| Compound | Symmetry | Theory | Volume per atom [Å^3/atom] |
|---|---|---|---|
| trigonal Mg3SSe2 | P3m1 | DFT-LDA | 24 |
| tetragonal MgSb2 | I4_122 | optB86b-vdW | 31 |